compound	symmetry	case	method	remark	result
C	Fd-3m, No. 227	substitutional Na dopant, neutral, 3 unpaired electrons, 1e20 defects/cm³	PBEsol (partly with r²SCAN force constants) + T-matrix and Boltzmann transport	the same calculation in r2SCAN missed its lab check; leaves out scattering by the defect's spin or reorientation; from a small supercell, whose images affect the defect strongly; rough, as a distortion around the defect is nearly unstable	average phonon-defect scattering rate at 4 THz due to force-constant changes only 250 ns⁻¹; average phonon-defect scattering rate at 6 THz due to force-constant changes only 580 ns⁻¹; average phonon-defect scattering rate at 8 THz due to force-constant changes only 40 ns⁻¹; average phonon-defect scattering rate at 12 THz due to force-constant changes only 56 ns⁻¹; average phonon-defect scattering rate at 16 THz due to force-constant changes only 130 ns⁻¹; average phonon-defect scattering rate at 24 THz due to force-constant changes only 110 ns⁻¹
3C-SiC	-	substitutional Sn impurity at the C site, neutral, 1e20 defects/cm³	PBEsol (partly with r²SCAN force constants) + T-matrix and Boltzmann transport	the same calculation in r2SCAN missed its lab check	average phonon-defect scattering rate at 2 THz due to force-constant changes only 0.13 ns⁻¹; average phonon-defect scattering rate at 3 THz due to force-constant changes only 0.76 ns⁻¹; average phonon-defect scattering rate at 4 THz due to force-constant changes only 3.3 ns⁻¹; average phonon-defect scattering rate at 6 THz due to force-constant changes only 58 ns⁻¹; average phonon-defect scattering rate at 8 THz due to force-constant changes only 180 ns⁻¹; average phonon-defect scattering rate at 12 THz due to force-constant changes only 100 ns⁻¹
GaAs (gallium arsenide)	-	interstitial H atom, charge +1, no free-carrier scattering, 1e20 defects/cm³	r²SCAN + T-matrix and Boltzmann transport	this method missed its lab check on dopants that give free carriers; the defect's scattering is probably a little low; rough, as an atom is too loosely held to be harmonic	average phonon-defect scattering rate at 0.5 THz due to force-constant changes only 0.046 ns⁻¹; average phonon-defect scattering rate at 1 THz due to force-constant changes only 1.2 ns⁻¹; average phonon-defect scattering rate at 1.5 THz due to force-constant changes only 20 ns⁻¹; average phonon-defect scattering rate at 2 THz due to force-constant changes only 55 ns⁻¹; average phonon-defect scattering rate at 3 THz due to force-constant changes only 24 ns⁻¹; average phonon-defect scattering rate at 4 THz due to force-constant changes only 4.0 ns⁻¹
AlN (aluminum nitride)	-	substitutional Se impurity at the N site, charge -1, no free-carrier scattering, 1e20 defects/cm³	r²SCAN + T-matrix and Boltzmann transport	this method missed its lab check on dopants that give free carriers; the defect's scattering is probably a little low	average phonon-defect scattering rate at 2 THz due to force-constant changes only 0.51 ns⁻¹; average phonon-defect scattering rate at 3 THz due to force-constant changes only 2.8 ns⁻¹; average phonon-defect scattering rate at 4 THz due to force-constant changes only 10 ns⁻¹; average phonon-defect scattering rate at 6 THz due to force-constant changes only 120 ns⁻¹; average phonon-defect scattering rate at 8 THz due to force-constant changes only 170 ns⁻¹; average phonon-defect scattering rate at 12 THz due to force-constant changes only 140 ns⁻¹